Formula & Space group & Functional & Volume [Å³ per atom] \\
\hline
Al2GaPSb2 & P3m1 & LDA & 25.2 \\
SrCuGa3 & I4mm & MACE-MPA-0 (machine-learned potential) & 20.4 \\
Sn2Zn2P3As & C2 & PET-MAD-S 1.6 (machine-learned potential) & 23.3 \\
Sr-Mg-Zn compound SrMgZn2 & R3m & PBEsol & 24.7 \\
Ba-Mg-Al compound BaMgAl & I4/mmm & r2SCAN & 32.0 \\
InAl3As4 & I4/mmm & r2SCAN & 19.5 \\
Zn-Zr-Ti compound Zn2ZrTi & P4mm & r2SCAN & 17.0 \\
CaV2Ga4 & I4/mmm & r2SCAN+rVV10 & 16.1 \\